DFT results

LaYCu2Sb4 (lanthanum yttrium copper antimonide) in P4mm, no. 99, [100] axis strained uniaxially by +2.4% | r2SCAN+rVV10 | density of states within about 0.2 eV of the Fermi energy 0.323 states/eV per atom
Nb3TiO8 in C2/m | DFT-LDA (remark: doubtful) | largest local magnetic moment (spin contribution) 0.000 μ_B
Ta6CN5 in P2/m, no. 10, at p = 6 GPa | r2SCAN meta-GGA | density of states within about 0.4 eV of the Fermi energy 0.355 states/eV per atom
In2ScGa2AlN6 in Cm, +1% uniaxial strain along [001] | DFT-LDA | effective mass of electrons 0.20 m_0